A 2D sheet of CdI2-type hafnium disulfide (2L) was studied in PBE0@PBE, where its calculated direct band gap equals 3.738 eV.
Within HSE06@PBE, the (11-20) surface of Ge2STe (R3m) (4.0 Å film) is found to have a calculated direct band gap of 1.547 eV.
Within DFT-LDA, TiSiC₂ (112̄0) (R3m) (d_slab = 7.9 Å) is found to have a calculated direct band gap of 0.768 eV.
BaAgAs (P63/mmc) was studied in r2SCAN meta-GGA, where its calculated direct band gap equals 0.330 eV.
cubic cadmium sulfide (110) (F4̄3m) (d_slab = 18.5 Å) was studied in DFT-LDA, where its calculated direct band gap equals 1.466 eV. As measured, bulk CdS (sphalerite, F-43m) has a band gap of 2.4 eV.
A (112̄0) thin film of ordered Cd₀.₅Hg₀.₅Te (~9 Å slab cut parallel to the {110} planes of the cubic parent structure) was studied in LAK, where its calculated direct band gap equals 1.273 eV.
A (0001) thin film of Al₂O₃ (alumina) (approx. thickness 9 Å, Ga instead of the outermost Al) was studied in AM05, where its calculated direct band gap equals 4.088 eV.
strontium carbide-I was studied in HSE06@PBE, where its calculated direct band gap equals 3.756 eV.